optB86b-vdW predicts that an As-for-Sn substitution in rutile O₂Sn (1 in 8) (remark: doubtful) has a calculated widest gap near the Fermi level of 0.706 eV. When undoped O2Sn (P42/mnm) is measured, the band gap is 3.6 eV (bulk).
HISS predicts that an atomically thin sheet of rhombohedral Bi₂PbPo₄ (space group R3̄m, No. 166) (1 layer) has an electron affinity of 4.37 eV.
r2SCAN gives a neutral Mg-on-Ni antisite defect (16-fold site) in tetragonal MgNi₃ (space group P4̄m2, No. 115) (24-atom cell) a mean outward shift of the defect site's first shell of neighbours of 0.036 Å and a largest shift of a host atom of 0.086 Å.
rVV10 predicts that trigonal S₂Se₆Sn₃Ta (space group P3m1, No. 156) has a density of states within about 0.4 eV of the Fermi level of 0.265 states/eV per atom.
HSE12 predicts that hexagonal In₂IrMg₄Pt (space group P6̄m2, No. 187) has a calculated band gap of 0.00 eV.
r2SCAN gives cubic CrIrTiZn (space group F4̄3m, No. 216) a density of states within about 0.2 eV of the Fermi level of 0.080 states/eV per atom, a spin polarisation near the Fermi level of 65.50 %, a shear modulus (Hill average) of 95.10 GPa, a Young's modulus (Hill average) of 243.5 GPa, an elastic constant C11 of 260.8 GPa and an elastic constant C12 of 146.8 GPa.
HSE06 predicts that a Sb-for-Si substitution in orthorhombic BiSc₅Si₂ (space group Fmmm, No. 69) (1 in 8) has a density of states within about 0.4 eV of the Fermi level of 0.817 states/eV per atom.
LDA gives orthorhombic CGeTi₃ (110) (space group Cmcm, No. 63) (12.1 Å film) a density of states within about 0.2 eV of the Fermi level of 0.828 states/eV per atom.
r2SCAN predicts that a Li-for-In substitution in rock-salt InSe (1 in 16) has a density of states within about 0.4 eV of the Fermi level of 0.382 states/eV per atom.
PBEsol gives a S-for-N substitution (site 4 of 6) in monoclinic N₆TiVW₄ (space group Pm, No. 6) (1 in 12) a density of states within about 0.4 eV of the Fermi level of 0.450 states/eV per atom.
r2SCAN+rVV10 predicts that monoclinic P₄V (001) (space group C2/m, No. 12) (14.6 Å film) (remark: doubtful: it includes the strain energy of another functional's geometry) has a surface energy of 1.65 J/m².
vdW-DF-cx gives neutral C in an interstitial position in triclinic Ag₃Ga₂Sr (space group P1̄, No. 2) (24-atom cell, from the pure elements) (remark: doubtful: it includes the strain energy of another functional's geometry) a formation energy of 2.77 eV.